Formula & Space group & System & Method & Remark & Result \\
\hline
FeY$_{2}$C & Immm, no. 71 & spins ferromagnetic & AM05 & - & average DOS within approximately ±0.4 eV of the Fermi level 0.861 states/eV per atom; near-E$_{F}$ spin polarization -3.03 %; highest spin magnetic moment among all atomic sites 0.730 Bohr magnetons \\
Cu$_{2}$Sr$_{2}$O$_{5}$ & Pbam, no. 55 & -2% uniaxial strain along [001] & mBEEF & - & average DOS within approximately ±0.4 eV of the Fermi level 0.364 states/eV per atom \\
Al$_{5}$Co$_{2}$ & R-3m, no. 166 & spins alternating (11-20) planes & r2SCAN & - & average DOS within approximately ±0.4 eV of the Fermi level 0.430 states/eV per atom; highest spin magnetic moment among all atomic sites 0.906 Bohr magnetons \\
CeAsSb & P4/nmm & on the lattice of UAsSb & PBEsol+SOC & doubtful: the average over energy may be far from the value at the Fermi level itself, and can even change the other way & average DOS within approximately ±0.4 eV of the Fermi level 1.293 states/eV per atom \\
Hf3Pt4Ge4 & Immm & - & LDA & - & average DOS within approximately ±0.4 eV of the Fermi level 0.336 states/eV per atom \\
TaMo3Se6Te2 & Cm & -2% uniaxial strain along [100] & rVV10 & - & average DOS within approximately ±0.4 eV of the Fermi level 0.392 states/eV per atom; strain energy 1.382 meV per atom; axial stress under uniaxial loading (tensile positive) -1.051 GPa \\
VTiZrN$_{3}$ & P-3m1, no. 164 & P-3m1 order with 0% unlike pairs & WC & - & average DOS within approximately ±0.4 eV of the Fermi level 0.576 states/eV per atom \\
Pt6Pd5Si & Cmmm & on the lattice of Pt6Ni5Si & HISS & - & average DOS within approximately ±0.4 eV of the Fermi level 0.656 states/eV per atom \\
MoW$_{4}$Ge$_{3}$ & I4/mcm, no. 140 & on the lattice of Nb4MoGe3 & PBEsol & - & average DOS within approximately ±0.4 eV of the Fermi level 0.666 states/eV per atom; Hill-averaged shear modulus G$_{H}$ 71.91 GPa; Hill Young's modulus E$_{H}$ 189.9 GPa; elastic stiffness c11 289.4 GPa; elastic stiffness c12 141.0 GPa; elastic stiffness c13 115.2 GPa \\
CuPTe3 & P42/mnm & - & WC & - & average DOS within approximately ±0.4 eV of the Fermi level 0.501 states/eV per atom \\
PtSi & Pnma, no. 62 & on the lattice of PuSi & PBEsol+SOC & - & average DOS within approximately ±0.4 eV of the Fermi level 0.460 states/eV per atom \\
TlAuPd$_{2}$ & P4/mmm, no. 123 & - & SCAN & - & average DOS within approximately ±0.4 eV of the Fermi level 0.364 states/eV per atom \\
Pt3In7 & Im-3m & - & r2SCAN & doubtful & average DOS within approximately ±0.4 eV of the Fermi level 0.271 states/eV per atom \\
Ag5Pd5Sn2 & Pmmm & - & HSE06 & - & average DOS within approximately ±0.4 eV of the Fermi level 0.231 states/eV per atom \\
GaW$_{4}$Te$_{4}$Se$_{4}$ & F-43m, no. 216 & - & PBEsol & - & average DOS within approximately ±0.4 eV of the Fermi level 0.608 states/eV per atom \\
Hg$_{2}$ZnAu$_{2}$Y$_{2}$ & P-1, no. 2 & - & PBEsol & doubtful: a label or description may not fit the structure that was computed & average DOS within approximately ±0.4 eV of the Fermi level 0.542 states/eV per atom; total-energy difference E − E(ordered Cm) -8.268 meV per atom \\
Sc9Al3N2 & P-3m1 & - & r2SCAN & - & average DOS within approximately ±0.4 eV of the Fermi level 0.768 states/eV per atom \\
NbW3Se8 & Imm2 & - & WC & - & average DOS within approximately ±0.4 eV of the Fermi level 0.286 states/eV per atom \\
PtIn2 & I4/mcm & - & SCAN+rVV10 & - & average DOS within approximately ±0.4 eV of the Fermi level 0.368 states/eV per atom \\
SnCrS$_{2}$ & R-3m, no. 166 & spins up-up-down & optPBE-vdW & - & average DOS within approximately ±0.4 eV of the Fermi level 0.552 states/eV per atom; near-E$_{F}$ spin polarization 20.73 %; highest spin magnetic moment among all atomic sites 2.780 Bohr magnetons; energy relative to the ferromagnetically initialized state 1.728 meV per Cr atom \\
Zn$_{4}$Pd$_{4}$La$_{3}$ & Immm, no. 71 & - & r²SCAN+D3(BJ)-ATM+SOC & - & average DOS within approximately ±0.4 eV of the Fermi level 0.514 states/eV per atom \\
Ta2Si6C7Ge & R3m & - & GFN1-xTB (tight binding) & - & average DOS within approximately ±0.4 eV of the Fermi level 0.303 states/eV per atom \\
NiPd & Cmcm, no. 63 & spins alternating (001) planes & PBEsol & - & average DOS within approximately ±0.4 eV of the Fermi level 2.179 states/eV per atom; highest spin magnetic moment among all atomic sites 0.358 Bohr magnetons; relative energy E$_{rel}$ (FM-initialized state taken as zero) 79.43 meV per Ni atom \\
IrRuNb$_{2}$O$_{8}$ & Imm2, no. 44 & - & LDA & - & average DOS within approximately ±0.4 eV of the Fermi level 0.351 states/eV per atom; near-E$_{F}$ spin polarization -6.62 %; highest spin magnetic moment among all atomic sites 0.256 Bohr magnetons \\